Calculated properties

r2SCAN meta-GGA predicts that wurtzite GaN with 8.33% Mg and 8.33% Hf on the cation sublattice ((0001) film, biaxial strain ε = 0%, one quasi-random cation arrangement in a Ga$_{40}$Mg$_4$Hf$_4$N$_{48}$ cell) (remark: not checked against measurements) has a piezoelectric coupling coefficient k$_t$^2 of 3.9 %. DFT-LDA gives wurtzite AlN with Ca on 8.33% of the cation sites and Zr on 8.33% of the cation sites (stress-free, one quasi-random Al40Ca4Zr4N48 cell) (remark: the same calculation in r2SCAN+rVV10 missed its lab check) a piezoelectric coupling coefficient k$_t$^2 of 11.5 %. DFT (PBEsol) predicts that wurtzite GaN with 12.5% Mg and 12.5% Hf on the cation sublattice (cell and ions relaxed to zero stress, single Ga$_{36}$Mg$_6$Hf$_6$N$_{48}$ SQS cell) (remark: not checked against measurements) has a piezoelectric coupling coefficient k$_t$^2 of 6.8 %. DFT-LDA gives wurtzite AlN with 16.7% Mg and 16.7% Si on the cation sublattice ((0001) film, biaxial strain ε = +1%, one quasi-random cation arrangement in an Al$_{32}$Mg$_8$Si$_8$N$_{48}$ cell) (remark: the same calculation in r2SCAN+rVV10 missed its lab check) a piezoelectric coupling coefficient k$_t$^2 of 10.6 %. r²SCAN+rVV10 gives wurtzite Al$_{0.75}$Sc$_{0.25}$N doped with 16.7% La on the cation sites ((0001) film, biaxial strain ε = +3%, one quasi-random cation arrangement in an Al$_{28}$Sc$_{12}$La$_8$N$_{48}$ cell) (remark: this method missed its lab check) a piezoelectric coupling coefficient k$_t$^2 of 19.9 %. r²SCAN+rVV10 gives wurtzite Al$_{0.75}$Sc$_{0.25}$N alloyed with Zn at 2.08% of the metal sites and O at 2.08% of the non-metal sites (cell and ions relaxed to zero stress, single Al$_{35}$Sc$_{12}$ZnN$_{47}$O SQS cell) (remark: this method missed its lab check) a piezoelectric coupling coefficient k$_t$^2 of 16.1 %. HSE06 hybrid DFT predicts that wurtzite AlN doped with 25% Sc on the cation sites (cell and ions relaxed to zero stress, single Al$_{36}$Sc$_{12}$N$_{48}$ SQS cell) (remark: the same calculation in r2SCAN+rVV10 missed its lab check) has a piezoelectric coupling coefficient k$_t$^2 of 16.6 %. r²SCAN+rVV10 gives wurtzite AlN with Zn on 12.5% of the cation sites and W on 4.17% of the cation sites (stress-free, one quasi-random Al40Zn6W2N48 cell) (remark: this method missed its lab check) a piezoelectric coupling coefficient k$_t$^2 of 7.1 %. r2SCAN meta-GGA gives wurtzite GaN doped with 33.3% Dy on the cation sites (cell and ions relaxed to zero stress, single Ga$_{32}$Dy$_{16}$N$_{48}$ SQS cell) (remark: not checked against measurements) a piezoelectric coupling coefficient k$_t$^2 of 8.6 %. r²SCAN+rVV10 predicts that wurtzite-structure GaN with 18.8% cation-site occupancy by hafnium and 6.25% charge-compensating metal-site vacancies (cell and ions relaxed to zero stress, single Ga$_{36}$Hf$_9$N$_{48}$ SQS cell) (remark: not checked against measurements; functionals disagree widely) has a piezoelectric coupling coefficient k$_t$^2 of 4.4 %. DFT-LDA gives wurtzite ZnO doped with 16.7% Mg on the cation sites ((0001) film, biaxial strain ε = -2%, one quasi-random cation arrangement in a Zn$_{40}$Mg$_8$O$_{48}$ cell) (remark: not checked against measurements) a piezoelectric coupling coefficient k$_t$^2 of 5.7 %. HSE06 hybrid DFT predicts that wurtzite GaN with 4.17% Mg and 4.17% Si on the cation sublattice (cell and ions relaxed to zero stress, single Ga$_{44}$Mg$_2$Si$_2$N$_{48}$ SQS cell) (remark: not checked against measurements) has a piezoelectric coupling coefficient k$_t$^2 of 1.7 %. HSE06 hybrid DFT predicts that wurtzite GaN with 4.17% Mg and 4.17% Ge on the cation sublattice (cell and ions relaxed to zero stress, single Ga$_{44}$Mg$_2$Ge$_2$N$_{48}$ SQS cell) (remark: not checked against measurements) has a piezoelectric coupling coefficient k$_t$^2 of 1.7 %. DFT (PBEsol) gives wurtzite Ga$_{0.75}$Sc$_{0.25}$N doped with 16.7% Al on the cation sites (cell and ions relaxed to zero stress, single Ga$_{28}$Sc$_{12}$Al$_8$N$_{48}$ SQS cell) (remark: not checked against measurements) a piezoelectric coupling coefficient k$_t$^2 of 8.7 %. r²SCAN+rVV10 predicts that wurtzite Al$_{0.75}$Sc$_{0.25}$N in which Zn replaces 18.8% of the cations and 6.25% of the N sites are left vacant for charge compensation (cell and ions relaxed to zero stress, single Al$_{27}$Sc$_{12}$Zn$_9$N$_{45}$ SQS cell) (remark: this method missed its lab check) has a piezoelectric coupling coefficient k$_t$^2 of 18.1 %. DFT (PBEsol) predicts that wurtzite GaN doped with 8.33% Sc on the cation sites (cell and ions relaxed to zero stress, single Ga$_{44}$Sc$_4$N$_{48}$ SQS cell) (remark: not checked against measurements) has a piezoelectric coupling coefficient k$_t$^2 of 2.5 %.